With r²SCAN+rVV10, we obtain for AsTeSe(20-1) in #12 an ionization energy of 4.81 eV.
With r²SCAN, we obtain for tetragonal ZrAl3(116) a surface energy of 1.66 J/m2.
With r²SCAN+rVV10, we obtain for rock-salt ZrN in #225 (NM calculation) a density of 7.29 g/cm³, a cohesive energy of 7.41 eV/atom and a states at Fermi level of 0.322 per eV per atom. When ZrN (cubic, Fm-3m) is measured, the cohesive energy is 7.51 eV per atom (atomization energy from thermochemical data at 298 K). When ZrN (fcc, Fm-3m) is measured, the density is 7.09 g/cm³.
With r²SCANh, we obtain for Sc24In7SbS48 in #146 an energy of formation of -1.82 eV/atom.